Computed values

combined attack of HF and H3O⁺ in water that cleaves the Ti–N bond of the oxidized titanium nitride surface model TiF3-NHTi(OH)3, 3 further explicit waters, etchant at 1 mol/L, its parts already together, an alternative to the lowest path found, a path on which the metal first binds the new group; LC-ωPBE-D3(BJ)/SMD//B3LYP-D4 (remark: this method missed its lab check; the metal has fewer neighbors than in many solids, so may react far more easily than its film; the metal may hold too few waters; ωB97M-V's barriers on metals are below measured ones; forms with a further bridge, which can be much lower, were left out); activation free energy at 25 °C (largest rise from the reactants or any earlier minimum): 49.7 kJ mol⁻¹